{"compound": "K2InBi", "space_group": "Pbcm", "method": "r2SCAN+rVV10", "cell volume per atom [Å3/atom]": 36.1}